{"compound": "one H2O molecule on free-standing monolayer h-BN with a triangular 16-atom hole (ten B and six N) whose 12 rim atoms are replaced by O", "system": "the relaxed defect's two sides differ, and one is called the upper, at the transition state for passing through", "method": "r2SCAN+rVV10", "height of its centre of mass above the sheet's mid-plane [Å]": -0.08, "in-plane distance from the molecule's centre of mass to the defect centre [angstrom]": 1.42, "acute angle between the line from the molecule's O to the mean of its H and the sheet's normal [degrees]": 88, "Bader net charge Q_mol on the molecule [e]": -0.02, "shortest H(molecule)–O(sheet) distance [angstrom]": 2.05, "maximum O-H bond length of the molecule [angstrom]": 0.966}